Calculated properties

| Formula | Space group | Method | Result |
|---|---|---|---|
| orthorhombic BeCdS2 | Pna2_1 | Boltzmann equation in r2SCAN | fractional contribution of intermode tunnelling to κph at T = 300 K from the phonon Boltzmann equation in r2SCAN 1.97 %; lattice thermal conductivity anisotropy κ_max/κ_min at 300 K (r2SCAN) 1.2; κ_lat along the lowest-conductivity axis (T = 300 K, r²SCAN) 6.98 W m-1 K-1; r2SCAN average phonon linewidth-to-frequency ratio at 300 K 1.2 %; average lattice thermal conductivity at 300 K from the Boltzmann transport equation with r2SCAN 7.67 W m-1 K-1 |
| huntite-type HoAl3B4O12 | - | Boltzmann equation in r2SCAN | fractional contribution of intermode tunnelling to κph at T = 300 K from the phonon Boltzmann equation in r2SCAN 6.06 %; lattice thermal conductivity anisotropy ratio κ_max/κ_min at 300 K (BTE, r2SCAN) 1.05; 300 K lattice thermal conductivity (LTC) in the lowest-κ direction from r2SCAN Boltzmann transport calculations 9.72 W m-1 K-1; average relative linewidth ⟨Γ/ω⟩ at 300 K from the r2SCAN phonon Boltzmann equation 1.04 %; isotropic average of the lattice thermal conductivity at 300 K at the r2SCAN level 9.87 W m-1 K-1 |